monoclinic HfO$_{2}$ (P2$_{1}$/c), Ir in an interstitial position, total magnetic moment 2 μB for q = +5 and 1 μB for q = +4 / DD-r²SCAN (remark: an unsure charge correction; the host also self-traps holes; such values missed their lab check) / Franck-Condon photoionization energy for hole release from charge +5: 1.37 eV